Computed values

TM predicts that the neutral point defect V_Ag in rhombohedral Mg₄Pt₂Ag (space group R3̄m, #166) (supercell size: 28 atoms) has an average DOS within approximately ±0.4 eV of the Fermi level of 0.338 states/eV per atom. r2SCAN+rVV10 predicts that cubic NaRhF₆ (001) (space group Fm3̄m, #225) (12.5 Å thick film) (remark: doubtful: the run may have ended in a false, metastable or unconverged electronic or spin state) has an average DOS within approximately ±0.2 eV of the Fermi level of 0.439 states/eV per atom and a spin polarization ratio near the Fermi energy of -100 %. DFT-PBEsol predicts that Au8CuGe2 (space group C2/m) has an average DOS within approximately ±0.4 eV of the Fermi level of 0.301 states/eV per atom. DFT-PBEsol gives P substituting for O (site 2 of 3) in ScAu3O6 (space group P-1) (5.56% P) a calculated E_LUMO − E_HOMO of 0.127 eV. HISS predicts that the (110) surface of Mo2C (space group Pbcn) (11.1 Å film) has an electron work function of 3.84 eV. When Mo2C (phase not stated) is measured, the work function is 4.74 eV. r2SCAN+rVV10 gives the neutral point defect Cuᵢ in tetragonal WOI₃ (space group P4₂/mnm, #136) (supercell size: 40 atoms) (remark: doubtful: the cells may be in different spin or electronic states, so their differences needn't come from the stated change) an average DOS within approximately ±0.4 eV of the Fermi level of 0.241 states/eV per atom. MEAM (force field) gives tetragonal V₃Ni₂ (110) (space group I4/mmm, #139) (7.0 Å thick film) a surface energy σ of 2.16 J/m². GAM gives monoclinic RbCl₂F (010) (space group Cm, #8) (9.2 Å thick film) (remark: doubtful: it includes the strain energy of another functional's geometry) a surface energy σ of 0.14 J/m². DFT-PBEsol predicts that cubic HfMnRhGe (space group F4̄3m, #216) has a calculated bandgap energy of 0.15 eV. DFT-PBEsol gives tetragonal Fr₄OCl₂ (100) (space group I4/mmm, #139) (14.5 Å thick film) a CBM depth below vacuum of 1.78 eV. N12 predicts that monoclinic CdMn₂Br₆ (space group C2/m, #12) has a net spin moment of 1.11 Bohr magnetons per atom. r2SCAN+rVV10 gives a neutral Ir vacancy in IrCuAl2 (space group Cmme) (32-atom cell) an average DOS within approximately ±0.4 eV of the Fermi level of 0.185 states/eV per atom. DFT (LDA) predicts that cubic TaV₂Ru (110) (space group F4̄3m, #216) (8.6 Å thick film) (remark: doubtful: it includes the strain energy of another functional's geometry) has a surface energy σ of 3.25 J/m². DFT-r2SCAN gives the neutral point defect V_O (site 3 of 8) in monoclinic Cd₃ZnSn₂O₈ (space group Pm, #6) (28-site supercell, all Δμ = 0 relative to the elemental phases) a defect formation enthalpy ΔH_f of 3.93 eV. DFT-PBEsol predicts that the point defect Pt_Cu in tetragonal ZrRh₂Cu (space group P4/mmm, #123) (sublattice concentration 1/8) has an energy of substitution of -0.78 eV. DFT-HSE06 gives the point defect Al_Co (10-fold site) in tetragonal ThCo₉Si₂ (space group I4₁/amd, #141) (sublattice concentration 1/18) (remark: doubtful: the cell isn't fully relaxed) an average DOS within approximately ±0.4 eV of the Fermi level of 0.284 states/eV per atom, a spin polarization ratio near the Fermi energy of 12.16 %, a net spin magnetic moment per cell of 30.9 μ_B and a largest atomic spin magnetic moment of 2.075 μ_B. DFT-r2SCAN gives a (100)-cut slab of chromium monoboride (~9 Å thick, outermost Cr replaced by Ta) an average DOS within approximately ±0.2 eV of the Fermi level of 0.636 states/eV per atom. DFT-HSE06 gives tetragonal Ba₃Mg₂ (101) (space group P4/mmm, #123) (12.6 Å thick film) (remark: doubtful: it includes the strain energy of another functional's geometry) a surface energy σ of 0.45 J/m². BEEF-vdW predicts that the point defect Ti_Zr (next to 2 C and 4 N) in triclinic Hf₃Zr₃CN₃ (space group P1, #1) (sublattice concentration 1/9) has an average DOS within approximately ±0.4 eV of the Fermi level of 0.579 states/eV per atom. DFT-HSE06 predicts that tetragonal CaCo₂B₂N (100) (space group I4/mmm, #139) (3.4 Å thick film) (remark: doubtful: it includes the strain energy of another functional's geometry) has a surface energy σ of 1.50 J/m². PET-MAD-S 1.6 (machine-learned potential) gives hexagonal MgCuP (space group P6₃/mmc, #194) an enthalpy of formation of -0.45 eV atom⁻¹. DFT-r2SCAN predicts that 1T-titanium(IV) sulfide (space group P3̄m1, #164) has a calculated E_LUMO − E_HOMO of 0.140 eV. PET-OMat-S (machine-learned potential) gives cubic MoZn₃ (111) (space group Pm3̄m, #221) (8.8 Å thick film) a surface energy σ of 1.65 J/m². vdW-DF3-opt1 predicts that a neutral Pb vacancy in Pb2CdSnSe4 (space group R-3m) (32-atom cell, from the pure elements) (remark: doubtful: it includes the strain energy of another functional's geometry) has a defect formation enthalpy ΔH_f of 1.84 eV.